{"compound": "KNaSe", "space_group": "F-43m", "system": "(110) surface, 5.2 Å film", "method": "r2SCAN", "surface energy γ [J/m²]": 0.22}
{"compound": "hexagonal PbTl₃", "space_group": "P6₃/mmc", "system": "(0001) surface plane, slab thickness = 11.2 Å", "method": "LDA", "surface energy γ [J/m²]": 0.43}
{"compound": "cubic gallium monophosphide", "system": "(110) surface plane, slab thickness = 9.6 Å", "method": "PBE", "surface energy γ [J/m²]": 0.75, "lab value": "surface energy = 1.9 J/m² (zinc-blende, (110) face)"}
{"compound": "orthorhombic ordered Ta₀.₂₅Nb₀.₇₅Ru", "space_group": "Cmmm", "system": "(010) surface plane, slab thickness = 11.9 Å", "method": "PET-MAD-S 1.6 (machine-learned potential)", "surface energy γ [J/m²]": 2.99}
{"compound": "rhombohedral SnCdPAs", "space_group": "R3m", "system": "(11-20) surface plane, slab thickness = 8.5 Å", "method": "PBEsol", "surface energy γ [J/m²]": 0.55}
{"compound": "trigonal Bi₂Mg₂Ca", "space_group": "P-3m1", "system": "(0001) surface plane, slab thickness = 7.6 Å", "method": "MACE-MPA-0 (machine-learned potential)", "surface energy γ [J/m²]": 0.47}
{"compound": "orthorhombic CuNiHf₂", "space_group": "Amm2", "system": "(010) surface plane, slab thickness = 6.4 Å", "method": "PBEsol", "surface energy γ [J/m²]": 2.07}
{"compound": "α-GeTe", "space_group": "R3m", "system": "(11-20) surface, 10.5 Å film", "method": "PBE", "surface energy γ [J/m²]": 0.29}
{"compound": "orthorhombic MoW₂Si₆", "space_group": "Fmmm", "system": "(010) surface plane, slab thickness = 7.9 Å", "method": "r2SCAN", "remark": "doubtful: it includes the strain energy of another functional's geometry", "surface energy γ [J/m²]": 2.52}
{"compound": "NbW", "space_group": "Cmmm", "system": "(100) surface, 8.1 Å film", "method": "PBE", "surface energy γ [J/m²]": 3.20}
{"compound": "RuNbSb half-Heusler", "system": "(110) surface plane, slab thickness = 8.7 Å", "method": "revPBE", "remark": "doubtful: it includes the strain energy of another functional's geometry", "surface energy γ [J/m²]": 1.70}
{"compound": "monoclinic PdCo", "space_group": "C2/m", "system": "(100) surface plane, slab thickness = 8.7 Å", "method": "PET-OMat-S (machine-learned potential)", "surface energy γ [J/m²]": 1.51}
{"compound": "zinc blende hafnium(IV) carbide", "space_group": "F-43m", "system": "(110) surface plane, slab thickness = 8.9 Å", "method": "PBE", "surface energy γ [J/m²]": 1.96, "lab value": "HfC (phase not stated): mean surface energy = 2.13 J/m² (1723 K, multiphase equilibrium)"}
{"compound": "trigonal Cd₂MgSeTe₂", "space_group": "P3m1", "system": "(11-20) surface plane, slab thickness = 6.7 Å", "method": "PBEsol+D3", "remark": "doubtful: it includes the strain energy of another functional's geometry", "surface energy γ [J/m²]": 0.53}
{"compound": "WGeSi", "space_group": "I4mm", "system": "(100) surface, 4.9 Å film", "method": "PBEsol", "surface energy γ [J/m²]": 2.42}
{"compound": "TiNiCu", "space_group": "I4mm", "system": "(110) surface, 10.8 Å film", "method": "LDA", "surface energy γ [J/m²]": 2.12}